Computed values

TlLi$_{3}$Te$_{3}$ (space group Pm$\bar{3}$m, no. 221), neutral Te vacancy (V$_{\mathrm{Te}}$), supercell size: 28 atoms
functional: DFT (r2SCAN)
remark: doubtful
density of states N(E) averaged over approximately E$_{F}$ ± 0.4 eV: 0.168 states/eV per atom

SnGe (110) surface (space group F$\bar{4}$3m, no. 216), H-terminated 10.8 Å slab
functional: DFT-PBEsol
ionization potential (IP): 4.39 eV

LiBSiO$_{4}$ (space group I$\bar{4}$, no. 82), neutral interstitial O (O$_{\mathrm{i}}$), 35-atom supercell, elemental reference states
functional: PW91
remark: doubtful: it includes the strain energy of another functional's geometry
formation energy: 2.12 eV

CdTeMoO$_{6}$ (space group P$\bar{4}$2$_{1}$m, no. 113)
functional: DFT (LDA)
remark: doubtful: it includes the strain energy of another functional's geometry
formation energy: -1.80 eV/atom

Al$_{2}$TeSe, 2D slab
functional: DFT (r2SCAN)
ionization potential (IP): 5.73 eV

RbCsTeBr$_{6}$ (space group F$\bar{4}$3m, no. 216)
functional: PET-OMAD-S (machine-learned potential)
incompressibility: 12 GPa

MnS (manganese sulfide) (space group R$\bar{3}$m, no. 166), Br substituting for S (Br$_{\mathrm{S}}$), 1 of 14 replaced
functional: DFT-PBE
remark: doubtful
net μ$_{spin}$ per cell: 0.000 μB
largest on-site spin moment: 4.046 μB

PtCo (001) surface (space group P2/m, no. 10), 12.9-Å-thick slab
functional: DFT-PBEsol
average nearest-neighbor distance: 2.538 Å
height difference between the highest and lowest nuclei in the film: 10.85 Å
minimum interatomic distance: 2.508 Å

ZrPtS2Se2 (space group P3m1), As substituting for S (next to 3 Zr), 1 in 8
functional: r2SCAN+D3(BJ)
substitution energy E$_{sub}$: 2.45 eV

AlGa$_{2}$As$_{3}$ (space group Cm, no. 8)
functional: DFT-PBEsol
formation energy: -0.35 eV/atom

Ag3SBr (space group R3), Te substituting for S, 1 in 7
functional: LAK
remark: doubtful: it includes the strain energy of another functional's geometry
substitution energy E$_{sub}$: 0.29 eV

PbS (space group P63mc), (11-20) surface, 8.2 Å film
functional: DFT (r2SCAN)
ionization potential (IP): 4.77 eV
experiment: PbS (Fm-3m): ionisation energy 5 eV (photoemission threshold)

YSc4N5 (space group C2/m)
functional: rev-vdW-DF2
remark: doubtful: it includes the strain energy of another functional's geometry
formation energy: -2.12 eV/atom

In2Ga2Se3Te (space group P3m1), neutral Se vacancy (site 2 of 3), under -3% of biaxial strain in the (0001) plane (on the ordered crystal's own axes), 32-atom cell, from the pure elements
functional: PET-OMat-S+D3(BJ) (machine-learned potential)
formation energy: 1.84 eV

beta-copper(I) tetraiodomercurate(II) (space group I$\bar{4}$2m, no. 121), (101) surface plane, 16.2-Å-thick slab
functional: DFT (r2SCAN)
ionization potential (IP): 5.35 eV

tetragonal zirconium oxysulfide (100) surface, 3.6-Å-thick slab
functional: DFT-PBE
CBM depth below vacuum: 4.36 eV